{"compound": "rhombohedral perovskite lanthanum aluminum oxide (112̄0)", "system": "5.4-Å-thick slab", "method": "DFT (PBEsol)", "ionization energy [eV]": 5.87}
{"compound": "MgBeO₂ (112̄0)", "space_group": "P3m1", "system": "10.5-Å-thick slab", "method": "DFT (PBEsol)", "ionization energy [eV]": 5.26}
{"compound": "tetragonal rutile vanadium(IV) oxide (100)", "system": "11.3-Å-thick slab", "method": "MACE-MPA-0 (machine-learned potential)", "surface formation energy [J m⁻²]": 0.77}
{"compound": "CdGeI₆", "space_group": "P312", "system": "sheet, layer number N = 1", "method": "PBE+D3", "calculated band gap Eg [eV]": 0.36}
{"compound": "AgCuF₄ (001)", "space_group": "P2₁/c", "system": "10.6-Å-thick slab", "method": "DFT (PBE)", "remark": "doubtful: it includes the strain energy of another functional's geometry", "surface formation energy [J m⁻²]": 0.07}
{"compound": "GdLi (110)", "space_group": "Pm3̄m", "system": "5.2-Å-thick slab", "method": "DFT (PBE)", "remark": "doubtful: it includes the strain energy of another functional's geometry", "surface formation energy [J m⁻²]": 0.68}
{"compound": "Nb2CN", "space_group": "Imm2", "method": "DFT (PBEsol)", "average volume per atom [A^3/atom]": 10.7}
{"compound": "InS (indium(II) sulfide)", "space_group": "P6₃/mmc", "system": "sheet, 2 ML", "method": "PBE+D3(BJ)", "average distance from each atom to its closest neighbor [angstrom]": 2.537, "thickness excluding van der Waals radii [angstrom]": 13.30, "avg. interlayer spacing [angstrom]": 8.113}
{"compound": "MgVSbO6", "space_group": "Cm", "method": "DFT (PBEsol)", "ΔHf [eV per atom]": -2.03}
{"compound": "MnAu2Al", "space_group": "Fm-3m", "system": "(110) surface, 4.5 Å film", "method": "DFT (PBE)", "calculated band gap Eg [eV]": 0.00}
{"compound": "ordered Ge₀.₅Si₄.₅C₂", "space_group": "Cm", "method": "DFT (PBEsol)", "mean density of states in a window of roughly ±0.4 eV centred on EF [states/eV per atom]": 0.155}
{"compound": "LuTiB₄", "space_group": "Immm", "method": "MACE-MPA-0 (machine-learned potential)", "average volume per atom [A^3/atom]": 9.9}
{"compound": "Cs₆OBr₃Cl", "space_group": "R3̄c", "method": "DFT (r2SCAN)", "alloy formation enthalpy from the R3̄c parent compounds Cs₆OCl₄ and Cs₆OBr₄ [meV/atom]": -4.997}
{"compound": "HfNbAlC (112̄0)", "space_group": "P3̄m1", "system": "8.0-Å-thick slab", "method": "PET-MAD-S 1.6 (machine-learned potential)", "surface formation energy [J m⁻²]": 2.49}
{"compound": "demicheleite-(I) (bismuth sulfide iodide)", "system": "Se_I center, on 1 of 8 sublattice sites", "method": "rev-vdW-DF2", "substitutional energy [eV]": 1.83}
{"compound": "rhombohedral caesium germanium bromide", "system": "Bi_Ge center, on 1 of 7 sublattice sites", "method": "PET-OMat-S (machine-learned potential)", "substitutional energy [eV]": 0.55}